First-principles data

Q: What does r²SCAN, with a core hole give for CaNiN (space group P4$_{2}$/mmc) (element: Ni)?
A: The mean Ni 2p3/2 binding energy with a core hole is 852.70 eV and the range of the Ni 2p3/2 binding energies over the sites is 0.00 eV.

Task: estimate the r²SCAN, with a core hole result for La$_{2}$NiN (space group Cmcm) (element: Ni).
Answer: mean Ni 2p3/2 binding energy with a core hole 852.44 eV and range of the Ni 2p3/2 binding energies over the sites 0.00 eV

Task: estimate the r²SCAN, with a core hole result for NiRhP (space group P-62m).
Answer: mean Ni 2p3/2 binding energy with a core hole 852.88 eV and range of the Ni 2p3/2 binding energies over the sites 0.00 eV

Task: estimate the r²SCAN, with a core hole result for CeNi$_{2}$ (space group Fd$\bar{3}$m).
Answer: mean Ni 2p3/2 binding energy with a core hole 852.60 eV and range of the Ni 2p3/2 binding energies over the sites 0.00 eV